Computed values

r²SCAN run on S4 Te1 Zr1, point defect Nb_{Te} in a sheet, site fraction 1/6 finished: electron affinity = 5.16 eV
SCAN0 run on F3 Fr1 Pb1 (R3c), point defect Va_{Fr}⁰, 30 atoms/cell (remark: doubtful) finished: net spin magnetization integrated over the cell = 0.500 Bohr magnetons, highest spin moment of any atom = 0.098 Bohr magnetons
optB86b-vdW run on L21 MnCu2Al(110), 8.3 Å slab finished: total magnetic moment per atom = 0.93 μ_B/atom
BEEF-vdW run on Mg1 Ni8 Zr3 (Cm), point defect Mg_{Zr}⁰ (next to 1 Mg, 12 Ni and 3 Zr), 36 atoms/cell finished: N(E) within ~0.4 eV of E_F = 0.828 states/eV per atom
GGA-PBEsol run on Al1 Co2 Ti1, film, in (100) orientation,, approximately 9 Å thick, indexed in the ordered unit cell, with Mg on the outermost Al sites finished: near-E_F spin polarization = -25.06 %, highest spin moment of any atom = 1.070 Bohr magnetons
LDA run on calcium titanate-type MgAl2O4, point defect Ge_{Mg}, site fraction 1/6 finished: theoretical maximum bandgap in the neighbourhood of the Fermi energy = 3.290 eV, theoretical HOMO-LUMO gap = 3.290 eV
BEEF-vdW run on Au3 Cu1 Mg4 (R-3m) (remark: doubtful: it includes the strain energy of another functional's geometry) finished: ΔH_f = -0.45 eV atom⁻¹
PET-MAD-S 1.6 (machine-learned potential) run on SrRu2GeP (I4mm) finished: elastic tensor component C44 = 51.65 GPa, Poisson's ratio ν_H in the Hill approximation = 0.199
r²SCAN run on Fe1 O4 P1 (P-1), point defect Va_{Fe}⁰, 36 atoms/cell (remark: doubtful) finished: average displacement of first-nearest-neighbor atoms away from the defect site = 0.019 Å, largest displacement magnitude among host-lattice atoms = 0.344 Å
r²SCAN run on Cu6 Sc1 Si2 (P4/mmm), point defect O_{i}⁰, 36 atoms/cell finished: N(E) within ~0.4 eV of E_F = 0.316 states/eV per atom
PET-OMat-S (machine-learned potential) run on ScPdCuNi3 (R3m) finished: cell volume per atom = 13.1 A^3/atom
optB88-vdW run on C2 P2 Ti1 V3 (P3m1), point defect S_{P} (next to 3 Ti and 3 V), site fraction 1/8 finished: N(E) within ~0.4 eV of E_F = 0.429 states/eV per atom
GGA-PBEsol run on Ag1 O6 Pd2 Pt1 (Cmmm) finished: cell volume per atom = 11.4 A^3/atom
HSEsol run on Ni3Te2Se4 (C2/m), (110) surface, 14.4 Å film finished: theoretical energy band gap = 0.00 eV
GGA-PBEsol run on Au3 In1 Sn1 (Pmmn) finished: cell volume per atom = 20.6 A^3/atom
HSE run on Zr2TiN (Immm), (100) surface, 8.2 Å film finished: N(E) within ~0.2 eV of E_F = 0.698 states/eV per atom